Q: What does HSE06 on r2SCAN+rVV10 geometries give for an unsupported 6-cation-layer (010) slab cleaved from ferroelectric o-HfO₂ (Pca21) (polar axis along c, 4 H₂O adsorbed on each surface per 26 Å² cell) (remark: not checked against measurements; some molecules are loosely bound and turn easily; sensitive to the arrangement of H; the k-mesh can miss a band edge)?
A: The mean IE of the two faces is 8.65 eV, the E_vac − E_CBM averaged over both faces is 2.49 eV and the theoretical bandgap (counting any surface states) is 6.2 eV.

Q: What does one-shot HSE06 on r2SCAN+rVV10 orbitals and geometries give for a free-standing Hf₀.₅Zr₀.₅O₂ slab (parent phase: tetragonal P42/nmc, orientation: (101), cation layers: 6) (indexed on a 3.6 × 3.6 × 5.2 Å cell, Hf and Zr in alternate planes, bare, doped with 2 N for O and 1 O vacancy per 45 Å² cell, dopants in the outermost cation layer) (remark: not checked against measurements; the doped film is only metastable; the k-mesh can miss a band edge)?
A: The ionisation energy I for the face near the dopant sites is 6.84 eV, the ionization energy I of the face farther from the dopants is 6.64 eV, the χ (dopant-side surface) is 2.46 eV, the electron affinity (E_vac − EC), far face is 2.26 eV and the theoretical bandgap (counting any surface states) is 4.4 eV.

Q: What does HSE06 on r2SCAN+rVV10 geometries give for an unsupported 8-cation-layer (011) slab cleaved from ferroelectric o-ZrO₂ (Pca21) (polar axis along c, each face with 1 × (2 N substituted for 3 O) per 38 Å² surface cell) (remark: this method missed its lab check; it may have no barrier to the lower form; only metastable; the k-mesh can miss a band edge)?
A: The ionisation potential from the bulk valence band maximum at the positively polarised face is 6.36 eV and the depth of the bulk valence band maximum below the vacuum level of the negative polar face is 7.41 eV.